LAK on r2SCAN geometries predicts that a Ga atom (bonded to 4 O; 3.17 Å from the defect) at interstitial H (charge -1; as H on metal; nearest metals In at 1.8 Å, Zn at 2.0 Å, Zn at 2.5 Å, Ga at 3.2 Å and Zn at 3.2 Å) in amorphous InGaZnO₄ quenched at 270 K/ps (remark: such values missed their lab check; a learned potential made the glass; usually not the lowest form at this charge; includes a lasting rearrangement of the glass) has a ⁷¹Ga quadrupole coupling C_Q (eQV_zz/h) of 15.8 MHz.
ωB97M-V//ωB97X-D3(BJ) gives the gas-phase dissociation TiCl4(OMe2)⁻ → TiCl4⁻ + Me2O (remark: not checked against measurements) a dissociation energy at 0 K of 0.27 eV.
transition-state theory on RPBE with r2SCAN+rVV10's prefactor gives a single copper adatom at an A-type step, with its square microfacet, on Al(111) (remark: the same calculation in r2SCAN+rVV10 missed its lab check on barriers) a per-path rate constant for hopping along the foot of the step at 25 °C of 25000 s⁻¹, a per-path rate constant for hopping along the foot of the step at 100 °C of 1.1e+06 s⁻¹, a per-path rate constant for hopping along the foot of the step at 250 °C of 8.9e+07 s⁻¹ and a per-path rate constant for hopping along the foot of the step at 400 °C of 1e+09 s⁻¹.
r²SCAN predicts that an O atom (bonded to 2 In and 2 Zn; 2.83 Å from the defect) at an O vacancy (charge +2; the missing O was bonded to 4 Zn; nearest metals Zn at 2.2 Å, Zn at 2.3 Å, Zn at 2.5 Å, Zn at 2.6 Å and Zn at 2.7 Å) in amorphous In-Ga-Zn oxide (In:Ga:Zn = 1:3:6) (remark: not checked against measurements; a learned potential made the glass; without the cell's charged background, about 0.2 eV higher per unit of positive charge; with the core hole its sign may differ) has an initial-state ΔBE(O 1s) vs. the O mean in the defect-free film of 0.19 eV and an initial-state O 1s core-level binding energy shift relative to the same atom in the defect-free structure of 0.43 eV.
PBE0-D3(BJ)//ωB97X-D3(BJ) predicts that the ionizing collision of an electron with a free TaCl₅(C₂H₄) molecule producing TaCl₄(C₂H₄) + Cl⁺ + 2e (remark: not checked against measurements) has a thermodynamic energy threshold E_thr at 0 K of 16.36 eV.
HSE06 predicts that a vacant oxygen site adjacent to an aluminum-for-zirconium substitution in monoclinic ordered Hf₀.₅Zr₀.₅O₂ in No. 7 (atomically ordered alloy, global-minimum geometry for each charge state q) (remark: the supercell may bias an open shell's anisotropy; not checked against measurements) has a (0/-1) charge transition level above the VBM at -1.5% hydrostatic volume change of 4.390 eV, a (0/-1) charge transition level above the VBM at +1.5% hydrostatic volume change of 4.355 eV, a thermodynamic transition level ε(0/-1) relative to the valence band maximum under -2% biaxial strain in the (001) plane of 4.345 eV, a thermodynamic transition level ε(0/-1) relative to the valence band maximum under +2% biaxial strain in the (001) plane of 4.381 eV, a defect level E(0/-1) − E_v, uniaxially stressed along [100] to -1% strain of 4.351 eV and a defect level E(0/-1) − E_v, uniaxially stressed along [100] to +1% strain of 4.390 eV.
HSE06 + Boltzmann transport with a constant mean free path predicts that rhombohedral BaCu₄As₂ in No. 166 (relaxed using the r2SCAN functional) (remark: the same calculation in r2SCAN missed its lab check) has an initial slope dρ_H/dB of the ordinary Hall resistivity for B ∥ a at 295 K (negative if electron-like) of -19.8 ×10⁻¹⁰ m³/C, a weak-field ordinary Hall constant at 295 K for a c-axis field (positive if hole-like) of 10.7 ×10⁻¹⁰ m³/C and a direction-averaged ordinary low-field Hall coefficient R_H at 295 K (negative for electrons) of -9.64 ×10⁻¹⁰ m³/C.
r²SCAN gives Ag on Hf's site in monoclinic HfO2 in P21/c (charge -3) (remark: such values missed their lab check) an initial-state ΔBE(O 1s) vs. defect-free crystal (single atom at r = 3.6 Å from defect center) of -0.62 eV and an initial-state ΔBE(O 1s) vs. defect-free crystal (single atom at r = 4.6 Å from defect center) of -0.86 eV.
B3LYP-D4/C-PCM predicts that the third transition state in the aqueous cleavage of the Hf-O bond of Hf(OH)3-OSi(OH)3 (a cluster model of a silicate of Hf) by HF (3 further explicit waters, etchant at 1 mol/L, a path on which the metal first binds the new group; at this point: Hf-O breaks) has a Hf-O bond distance (bond to the leaving group) of 3.285 Å and a magnitude of the imaginary vibrational frequency of 62 cm⁻¹.
PBEsol on rescaled r2SCAN geometries gives one additional O atom incorporated in an amorphous Ta₅₀Si₂₀N₃₀ matrix (average over simulation cells, zero-point energy not included) (remark: not checked against measurements; for H in metallic glasses such barriers are mostly above the measured ones; a learned potential made the glass) a permeation activation energy E_P per atom relative to O₂ gas in its triplet state of -1.15 eV.
PBEsol ΔSCF on r2SCAN+rVV10 geometries predicts that a Ga atom (in C2H5Ga; bonded to C, and to 2 O of the surface) of the adsorbed product of the step O-H* + O-GaEt2* → (O)2GaEt* + C2H6 (earlier: GaEt3 binds at O-H and loses Et as C2H6) on amorphous SiO₂ with a surface OH density of 4.1 nm⁻² (surface concentration Γ = 0.69 nm⁻²) (remark: not checked against measurements; one small patch, and a learned potential made the glass; the surface is metastable, as it has a lower form; the product may have lower forms) has a core-level Ga 2p3/2 binding-energy shift (relative to Ga bonded to 3 C in gaseous GaEt3) of 1.47 eV.
r²SCAN gives Th at the coincidence-site interface formed by Ir(111) and wurtzite-type AlN(000-1) with N termination (substitutional on Ir (1.5 Å from the interface plane, one solute per 0.77 nm²), 4:3 commensurate cells, misorientation 30°, AlN strains 1% and 1%) (remark: not checked against measurements; an idealized interface, with no sites tried inside the AlN; the solute relaxes over 1 Å off that site) an E_seg relative to a substitutional site in bulk Ir (negative if bound) of -2.46 eV.
ωB97M-V//r2SCAN+rVV10 gives the reaction N-H* + Hf(NMe2)4 → N-Hf(NMe2)3* + HNMe2 (Hf(NMe2)4 = tetrakis(dimethylamido)hafnium) at a full inhibitor layer of trichloro(propyl)silane (bound by Si(nPr)Cl3 + H* → SiC3H7Cl2* + HCl; 2.6 per nm²) on amorphous Si₃N₄ with surface densities of 4.3 NH₂ and 4.3 NH per nm² (lateral cell area: 1.16 nm²) (remark: not checked against measurements; its edge-sharing tetrahedra may be unusually reactive; one patch of a glass that a learned potential made; the separated products may be too high; the slab has a lower form) a reaction energy from the separated reactants to the separated products of -0.18 eV.
rev-vdW-DF2 predicts that a Ti(C₂H₅)Cl₃ adsorbate on γ-phase TiAl(110) with Al termination has an adsorbate net charge from Bader charge analysis of -1.77 e, a work function change upon adsorption at one adsorbate per 1.37 nm² of 0.17 eV and an upper end of the adsorbate's harmonic vibrational spectrum of 3002 cm⁻¹.
harmonic transition-state theory on r2SCAN+rVV10//rev-vdW-DF2 gives the formation of Mo(NH)Cl₂* and H* from Mo(NH₂)Cl₂* on the Mo/N-terminated β-Mo₂N(001) slab (remark: the same calculation in rev-vdW-DF2 missed its lab check on barriers) a log10 of the rate constant of the forward reaction in s⁻¹ at 200 °C of -2.4, a log10 of the rate constant of the forward reaction in s⁻¹ at 300 °C of 0.4, a log10 of the rate constant of the forward reaction in s⁻¹ at 400 °C of 2.4 and a base-10 logarithm of the per-site reverse rate constant in s⁻¹ at 300 °C and unit coverages of -1.3.
PBEsol + Boltzmann transport with a constant mean free path gives tetragonal La₂InGe₂ in No. 127 (relaxed using the r2SCAN functional) (remark: not checked against measurements) an orbital magnetoresistance with the field perpendicular to the current (three-axis average, field × mean free path = 100 T nm) of 1.3 %, an orbital magnetoresistance with the field perpendicular to the current (three-axis average, field × mean free path = 1000 T nm) of 35 %, an orbital magnetoresistance with field parallel to current (average of three axes, B times mean free path = 100 T nm) of 0.60 % and an orbital magnetoresistance with field parallel to current (average of three axes, B times mean free path = 1000 T nm) of 14 %.